ZrTiTe$_4$, nanosheet / LDA (remark: doubtful) / work function Φ 5.15 eV
delta-WN(11$\bar{2}$0) slab [P$\bar{6}$m2], slab thickness = 7.2 Å / GGA-PBE / work function Φ 4.53 eV [lab value: WN (phase not stated): work function = 5 eV]
Pd$_3$PtTe$_4$(10$\bar{1}$0) slab [P$\bar{3}$m1], slab thickness = 7.2 Å / r²SCAN / work function Φ 4.78 eV
RuCoSi$_2$(100) slab [P2$_1$], slab thickness = 4.6 Å / GGA-PBEsol / work function Φ 4.68 eV